Computed values

Within r2SCAN + T-matrix and Boltzmann transport, interstitial O in 3C-SiC (space group F-43m) (neutral, 1e20 defects/cm³) (remark: this method missed its lab check; rough, as an atom is too loosely held to be harmonic) is found to have a phonon thermal conductivity at 200 K of 374 W/m-K, a phonon thermal conductivity at 400 K of 202 W/m-K and a phonon thermal conductivity at 600 K of 142 W/m-K.